First-principles data

Mg2Pd4Al3 intermetallic (C2/m) / r2SCAN meta-GGA / volume 15.5 Å³ per atom
C18H32Cl2CoN12O4 (P-1) / r2SCAN+rVV10 / volume 9.6 Å³ per atom
ZnLi2SiTe4 (I-4) / r2SCAN+rVV10 / volume 28.8 Å³ per atom
C12H12N2S2 (P21/c) / r2SCAN+rVV10 / volume 9.8 Å³ per atom
Hf2ZrBi intermetallic (P4/mmm) / r2SCAN meta-GGA / volume 22.9 Å³ per atom
VW3Mo6 intermetallic (P21/m) / r2SCAN meta-GGA / volume 15.5 Å³ per atom
Mg3Ir2H12 (magnesium iridium hydride) (Cm) / r2SCAN meta-GGA / volume 8.6 Å³ per atom
Sn3TeSe2 (P-3m1) / r2SCAN+rVV10 / volume 28.3 Å³ per atom